| crystal | symmetry | system | method | remark | E_form [eV per atom] |
|---|---|---|---|---|---|
| Ge3STe2 | Cm, No. 8 | - | optB88-vdW | - | -0.23 |
| B2O6PtSr | R-3, No. 148 | - | HSE | - | -2.15 |
| TiWMoSe6 | P3m1 | - | HSE | doubtful: it includes the strain energy of another functional's geometry | -0.82 |
| La5CSe4 | I4 | - | HSE | - | -1.80 |
| Ta4CrFe3 | I4/mmm | I4/mmm order with 50% unlike pairs | MACE-MPA-0 (machine-learned potential) | - | -0.15 |
| AsP2Sr | P-1, No. 2 | - | HSE | - | -0.69 |
| InPd3Sn2 | P6_3/mmc, No. 194 | - | GGA-PBEsol | - | -0.47 |
| AlInSe2Te | Cm, No. 8 | - | DFT-LDA | doubtful: it includes the strain energy of another functional's geometry | -0.49 |